Task: estimate the hybrid DFT (HSE06) result for the (100) surface of BaSr3Pd (space group I4mm) (9.1 Å film).
Answer: density of states N(E) averaged over approximately E_F ± 0.2 eV 0.602 states/eV per atom

Q: What does LDA+SOC give for orthorhombic Mn5Co(100) (space group Cmmm, #65) (t_film = 3.5 Å)?
A: The density of states N(E) averaged over approximately E_F ± 0.2 eV is 1.762 states/eV per atom, the largest local magnetic moment (spin contribution) is 3.598 μB and the magnitude of the largest atomic orbital magnetic moment is 0.015 μB.

Task: estimate the vdW-DF3-opt2 result for rhombohedral Sc3Pt4In (space group R-3m, #166).
Answer: density of states N(E) averaged over approximately E_F ± 0.2 eV 0.504 states/eV per atom

Q: What does DFT (r2SCAN) give for orthorhombic CoGa2(001) (space group Cmcm, #63) (t_film = 17.2 Å)?
A: The density of states N(E) averaged over approximately E_F ± 0.2 eV is 0.451 states/eV per atom.

Q: What does DFT-PBEsol give for rhombohedral PdGaO2 (space group R-3m, #166)?
A: The density of states N(E) averaged over approximately E_F ± 0.2 eV is 0.121 states/eV per atom.

Task: estimate the rev-vdW-DF2 result for hexagonal Mg3PdGa2Al3(10-10) (space group P-62m, #189) (t_film = 17.8 Å).
Answer: density of states N(E) averaged over approximately E_F ± 0.2 eV 0.384 states/eV per atom

Task: estimate the SOGGA result for tetragonal NiAl4(110) (space group I4/mmm, #139) (t_film = 3.9 Å).
Answer: density of states N(E) averaged over approximately E_F ± 0.2 eV 0.566 states/eV per atom

Q: What does optB88-vdW give for tetragonal Pt2CuAl (space group I4/mmm, #139)?
A: The density of states N(E) averaged over approximately E_F ± 0.2 eV is 0.235 states/eV per atom and the mean magnitude of the group velocity on the Fermi surface is 9.671 10⁵ m/s.

Task: estimate the DFT-PBEsol result for the (100) surface of Pd13Ni2 (space group P-1) (9.3 Å film).
Answer: density of states N(E) averaged over approximately E_F ± 0.2 eV 1.751 states/eV per atom, spin polarization near E_F -39.16 % and largest local magnetic moment (spin contribution) 1.011 μB

Task: estimate the hybrid DFT (HSE06) result for cubic LaYNiCu(110) (space group F-43m, #216) (t_film = 4.9 Å).
Answer: density of states N(E) averaged over approximately E_F ± 0.2 eV 0.537 states/eV per atom

Task: estimate the r2SCAN-L result for hexagonal BaNi2Ge (space group P63/mmc, #194).
Answer: density of states N(E) averaged over approximately E_F ± 0.2 eV 0.775 states/eV per atom

Q: What does hybrid DFT (HSE06) give for tetragonal Sr5AgZn4 (space group P4/mmm, #123)?
A: The density of states N(E) averaged over approximately E_F ± 0.2 eV is 0.597 states/eV per atom.

Task: estimate the hybrid DFT (HSE06) result for tetragonal TiTaMoAl(110) (space group P4mm, #99) (t_film = 4.6 Å).
Answer: density of states N(E) averaged over approximately E_F ± 0.2 eV 0.604 states/eV per atom

Q: What does hybrid DFT (HSE06) give for the (110) surface of SrCa2Al (space group P4/mmm) (5.3 Å film)?
A: The density of states N(E) averaged over approximately E_F ± 0.2 eV is 0.653 states/eV per atom.

Q: What does r2SCAN+SOC give for AlB2-type TaB2?
A: The density of states N(E) averaged over approximately E_F ± 0.2 eV is 0.324 states/eV per atom and the mean magnitude of the group velocity on the Fermi surface is 8.849 10⁵ m/s.

Q: What does DFT-PBEsol give for rhombohedral TaNb6Co6(10-11) (space group R-3m, #166) (t_film = 12.6 Å)?
A: The density of states N(E) averaged over approximately E_F ± 0.2 eV is 1.252 states/eV per atom.

Q: What does hybrid DFT (HSE06) give for the (11-20) surface of Zr4ZnInC2 (space group P-6m2) (5.0 Å film)?
A: The density of states N(E) averaged over approximately E_F ± 0.2 eV is 0.547 states/eV per atom.

Q: What does DFT-PBEsol give for the (100) surface of Zr3SnN (space group Cmcm) (6.9 Å film)?
A: The density of states N(E) averaged over approximately E_F ± 0.2 eV is 0.842 states/eV per atom.

Task: estimate the r2SCAN+SOC result for tetragonal ScAuAg(110) (space group P4/mmm, #123) (t_film = 7.4 Å).
Answer: density of states N(E) averaged over approximately E_F ± 0.2 eV 0.653 states/eV per atom

Q: What does r2SCAN+rVV10 give for the (101) surface of Z phase (NbCrN) (t_film = 5.5 Å)?
A: The density of states N(E) averaged over approximately E_F ± 0.2 eV is 0.612 states/eV per atom.

Task: estimate the DFT (r2SCAN) result for hexagonal Co3PtNi3(0001) (space group P63/m, #176) (t_film = 6.1 Å).
Answer: density of states N(E) averaged over approximately E_F ± 0.2 eV 1.065 states/eV per atom, spin polarization near E_F -69.82 % and largest local magnetic moment (spin contribution) 2.113 μB

Q: What does DFT (r2SCAN) give for the (001) surface of HfCoAl2 (space group Cmcm) (9.9 Å film)?
A: The density of states N(E) averaged over approximately E_F ± 0.2 eV is 0.422 states/eV per atom.

Task: estimate the DFT-PBEsol result for the (111) surface of Cr (space group Pm-3n) (4.2 Å film) (remark: doubtful).
Answer: density of states N(E) averaged over approximately E_F ± 0.2 eV 1.544 states/eV per atom, spin polarization near E_F 12.28 % and largest local magnetic moment (spin contribution) 2.255 μB

Q: What does DFT (r2SCAN) give for a (11-20) film of Ti2GaN (about 9 Å thick (on the ordered crystal's own axes), with Zr for the outermost Ti)?
A: The density of states N(E) averaged over approximately E_F ± 0.2 eV is 0.501 states/eV per atom, the spin polarization near E_F is 6.20 % and the largest local magnetic moment (spin contribution) is 0.099 μB.